Simulation summary

- GeSe (amorphous), reaction Ge-Se + CH3OH → Ge-OCH3 + H-Se of one molecule with one Ge-Se bond, at one 2.41 Å bond picked for a low transition state and for a low product, with the attacked Ge bonded to 1 Se and 3 Ge, and the leaving Se to 2 Ge at an angle of 113° to the bond, before the molecule comes: r²SCAN+rVV10 (remark: a learned potential made the glass) partial charge of the attacked germanium from Bader analysis 0.29 e, AIM charge on the departing selenium atom -0.61 e
- amorphous GeS2, reaction Ge-S + HCl → Ge-Cl + H-S of one molecule with one Ge-S bond, at one 2.21 Å bond picked as typical, with the attacked Ge bonded to 4 S, and the leaving S to 2 Ge at an angle of 98° to the bond, in the product: r²SCAN+rVV10 (remark: a learned potential made the glass; other bonds change too) partial charge of the attacked germanium from Bader analysis 1.45 e, AIM charge on the departing sulfur atom -0.39 e, net Bader charge on the reacting molecule's Cl -0.52 e, q_Bader(transferred H) 0.06 e